Simulation summary

We ran HSE06 on the AlAsSeZn (11-20) surface in R3m, #160 (6.0 Å thick film) and found that its average nearest-neighbor distance is 2.407 angstrom, its distance between the top and bottom atomic planes of the slab is 4.473 angstrom and its shortest interatomic distance is 2.369 angstrom. We ran r2SCAN on the Au2Mg2Y (100) surface in I4/mmm, #139 (4.0 Å thick film) and found that its average nearest-neighbor distance is 2.734 angstrom, its distance between the top and bottom atomic planes of the slab is 2.304 angstrom and its shortest interatomic distance is 2.699 angstrom. When the CdHgS3Zn (100) surface in P21, #4 (18.1 Å thick film) is calculated with HSE06, the average nearest-neighbor distance is 2.404 angstrom, the distance between the top and bottom atomic planes of the slab is 16.27 angstrom and the shortest interatomic distance is 2.327 angstrom. When the AsAuLa (11-20) surface in P63/mmc, #194 (8.8 Å thick film) is calculated with PBEsol, the average nearest-neighbor distance is 2.760 angstrom, the distance between the top and bottom atomic planes of the slab is 6.973 angstrom and the shortest interatomic distance is 2.470 angstrom. We ran PBEsol on the (10-10) surface of MgSn5 in P-62m (9.8 Å film) and found that its average nearest-neighbor distance is 3.054 angstrom, its distance between the top and bottom atomic planes of the slab is 7.609 angstrom and its shortest interatomic distance is 3.034 angstrom. When the Co3W (100) surface in I4/mmm, #139 (7.1 Å thick film) is calculated with PBEsol, the average nearest-neighbor distance is 2.431 angstrom, the distance between the top and bottom atomic planes of the slab is 5.330 angstrom and the shortest interatomic distance is 2.401 angstrom. We ran HSE06 on the (010) surface of Cs2Cd2OSe2 in C2/m (6.5 Å film) and found that its average nearest-neighbor distance is 2.496 angstrom, its distance between the top and bottom atomic planes of the slab is 4.806 angstrom and its shortest interatomic distance is 2.024 angstrom. When the Al4CaIr2Rh (10-10) surface in R-3m, #166 (4.9 Å thick film) is calculated with r2SCAN, the average nearest-neighbor distance is 2.508 angstrom, the distance between the top and bottom atomic planes of the slab is 3.917 angstrom and the shortest interatomic distance is 2.326 angstrom.